Computed values

| formula | case | functional | remark | result |
|---|---|---|---|---|
| gas-phase reaction HfF4(PMe3) → HfF4 + PMe3 | - | CCSD(T)//PBE0-D3(BJ) | not checked against measurements | bond dissociation enthalpy (BDE) at 298 K 83.3 kJ/mol |
| gas-phase reaction TeCl(NEt2) → TeCl + NEt2 | - | ωB97M(2)//PBE0-D3(BJ) | not checked against measurements; spin-orbit coupling is treated only roughly | bond dissociation enthalpy (BDE) at 298 K 201.8 kJ/mol |
| gas-phase reaction CuCp(PF3) → CuCp + PF3 | - | CCSD(T)//PBE0-D3(BJ) | - | bond dissociation enthalpy (BDE) at 298 K 195.1 kJ/mol |
| the gas-phase reaction Mg(OiPr)2 → Mg(OiPr) + OiPr | - | PBE0-D3(BJ) | not checked against measurements | bond dissociation enthalpy (BDE) at 298 K 369.9 kJ/mol; reaction entropy change at 298 K, 1 bar 166 J/(mol K) |
| gas-phase reaction PH2(OEt) → PH2 + OEt | - | CCSD(T)//PBE0-D3(BJ) | not checked against measurements | bond dissociation enthalpy (BDE) at 298 K 334.1 kJ/mol |
| the gas-phase reaction W(CO)5(NMe3) → W(CO)5 + NMe3 | - | ωB97M-V//PBE0-D3(BJ) | this method missed its lab check | bond dissociation enthalpy (BDE) at 298 K 147.6 kJ/mol; reaction Gibbs free energy at 298 K and 1 bar 92 kJ/mol; reaction Gibbs free energy at 500 K and 1 bar 53 kJ/mol; reaction Gibbs free energy at 700 K and 1 bar 15 kJ/mol |
| the gas-phase reaction BiCl2(NMe2) → BiCl2 + NMe2 | - | ωB97M(2)//PBE0-D3(BJ) | not checked against measurements | bond dissociation enthalpy (BDE) at 298 K 196.8 kJ/mol |
| the gas-phase reaction SnCl3(NMe2) → SnCl3 + NMe2 | - | r²SCAN-D4//PBE0-D3(BJ) | not checked against measurements | bond dissociation enthalpy (BDE) at 298 K 213.9 kJ/mol |
| the gas-phase reaction MnCp(CO)2(PEt3) → MnCp(CO)2 + PEt3 | - | ωB97M-V//PBE0-D3(BJ) | this method missed its lab check; unsure, as CCSD(T) disagrees; a ground state's spin is unsure | bond dissociation enthalpy (BDE) at 298 K 197.2 kJ/mol; reaction Gibbs free energy at 298 K and 1 bar 129 kJ/mol; reaction Gibbs free energy at 500 K and 1 bar 81 kJ/mol; reaction Gibbs free energy at 700 K and 1 bar 34 kJ/mol |
| gas-phase reaction MoF5(NiPr2) → MoF5 + NiPr2 | - | r²SCAN-D4//PBE0-D3(BJ) | not checked against measurements | bond dissociation enthalpy (BDE) at 298 K 212.3 kJ/mol |
| gas-phase reaction SeMe(OtBu) → SeMe + OtBu | - | r²SCAN-D4//PBE0-D3(BJ) | not checked against measurements | bond dissociation enthalpy (BDE) at 298 K 209.5 kJ/mol |
| gas-phase reaction CuBr → Cu + Br | - | ωB97M-V//PBE0-D3(BJ) | - | bond dissociation enthalpy (BDE) at 298 K 320.3 kJ/mol; reaction Gibbs free energy at 298 K and 1 bar 293 kJ/mol; reaction Gibbs free energy at 500 K and 1 bar 273 kJ/mol; reaction Gibbs free energy at 700 K and 1 bar 254 kJ/mol |
| gas-phase reaction SiEt(NMe2)3 → SiEt(NMe2)2 + NMe2 | - | PBE0-D3(BJ) | not checked against measurements | bond dissociation enthalpy (BDE) at 298 K 383.0 kJ/mol; reaction entropy change at 298 K, 1 bar 204 J/(mol K) |
| gas-phase reaction GaCl3(NCMe) → GaCl3 + MeCN | NCMe: acetonitrile | ωB97M-V//PBE0-D3(BJ) | this method missed its lab check | bond dissociation enthalpy (BDE) at 298 K 84.5 kJ/mol; reaction Gibbs free energy at 298 K and 1 bar 44 kJ/mol; reaction Gibbs free energy at 500 K and 1 bar 14 kJ/mol; reaction Gibbs free energy at 700 K and 1 bar -16 kJ/mol |
| gas-phase reaction SnCl2(NMe2)2 → SnCl(NMe2)2 + Cl | - | CCSD(T)//PBE0-D3(BJ) | the program warned about an electronic state | bond dissociation enthalpy (BDE) at 298 K 388.7 kJ/mol |
| gas-phase reaction InCl2(NH2) → InCl(NH2) + Cl | - | CCSD(T)//PBE0-D3(BJ) | not checked against measurements | bond dissociation enthalpy (BDE) at 298 K 370.9 kJ/mol |
| gas-phase reaction InH2(OMe) → InH2 + OMe | - | r²SCAN-D4//PBE0-D3(BJ) | not checked against measurements | bond dissociation enthalpy (BDE) at 298 K 304.8 kJ/mol |
| gas-phase reaction Ru(acac)2(CO)2 → Ru(acac)(CO)2 + acac | acac: acetylacetonato | r²SCAN-D4//PBE0-D3(BJ) | not checked against measurements | bond dissociation enthalpy (BDE) at 298 K 317.4 kJ/mol |
| gas-phase reaction ZrI2 → ZrI + I | - | PBE0-D3(BJ) | not checked against measurements; a ground state's spin is unsure; spin-orbit coupling is treated only roughly | bond dissociation enthalpy (BDE) at 298 K 367.2 kJ/mol; reaction entropy change at 298 K, 1 bar 108 J/(mol K) |
| gas-phase reaction TiFCl3 → TiCl3 + F | - | ωB97M-V//PBE0-D3(BJ) | - | bond dissociation enthalpy (BDE) at 298 K 510.4 kJ/mol; reaction Gibbs free energy at 298 K and 1 bar 469 kJ/mol; reaction Gibbs free energy at 500 K and 1 bar 441 kJ/mol; reaction Gibbs free energy at 700 K and 1 bar 413 kJ/mol |
| gas-phase reaction SiF3(OMe) → SiF2(OMe) + F | - | ωB97M-V//PBE0-D3(BJ) | - | bond dissociation enthalpy (BDE) at 298 K 683.9 kJ/mol; reaction Gibbs free energy at 298 K and 1 bar 638 kJ/mol; reaction Gibbs free energy at 500 K and 1 bar 607 kJ/mol; reaction Gibbs free energy at 700 K and 1 bar 576 kJ/mol |
| gas-phase reaction HfCl3(O2CH) → HfCl3 + O2CH | - | PBE0-D3(BJ) | not checked against measurements | bond dissociation enthalpy (BDE) at 298 K 511.4 kJ/mol; reaction entropy change at 298 K, 1 bar 173 J/(mol K) |
| gas-phase reaction Mg(acac)2(OMe2) → Mg(acac)2 + Me2O | acac: acetylacetonato | r²SCAN-D4//PBE0-D3(BJ) | not checked against measurements | bond dissociation enthalpy (BDE) at 298 K 44.3 kJ/mol |
| gas-phase reaction TaO(OiPr)3 → TaO(OiPr)2 + OiPr | - | ωB97M(2)//PBE0-D3(BJ) | not checked against measurements | bond dissociation enthalpy (BDE) at 298 K 494.8 kJ/mol |